YbFe2Si2 (space group I4/mmm) | r2SCAN | real dielectric function ε_1(633 nm): -1.6 | ε″(633 nm): 14
Nb6PtGa (space group I4/mmm) | r2SCAN | real dielectric function ε_1(633 nm): -4.6 | ε″(633 nm): 28
SrIn4Sn (space group P6/mmm) | r2SCAN | real dielectric function ε_1(633 nm): -29 | ε″(633 nm): 27
Ba4PtCu3 (space group Pmm2) | r2SCAN | real dielectric function ε_1(633 nm): -3.1 | ε″(633 nm): 11
Zr3Ti2Zn3 (space group Immm) | r2SCAN | real dielectric function ε_1(633 nm): 4.3 | ε″(633 nm): 22
La5GaTe4 (space group I4/m) | r²SCAN+rVV10 | real dielectric function ε_1(633 nm): 2.2 | ε″(633 nm): 7.4
BaYbMgAs2 (space group Cmc21) | r²SCAN+rVV10 | real dielectric function ε_1(633 nm): 9.9 | ε″(633 nm): 2.5
Hf2Cu3Ga4 (space group Cmce) | r2SCAN | real dielectric function ε_1(633 nm): -3.1 | ε″(633 nm): 21